Calculated properties

DFT (LDA) predicts that Y2MnS4 (Fd-3m, cubic) has an electron band mass of 0.17 m_e.
DFT-PBEsol gives CoAsO4 (P2/m) an electron band mass of 1.04 m_e.
DFT-PBEsol predicts that ordered Sr0.5Ca0.5Sc2O4 (Amm2, orthorhombic) has an electron band mass of 0.78 m_e.
DFT-PBEsol gives GaSbO4 (C2/m, monoclinic) an electron band mass of 0.23 m_e.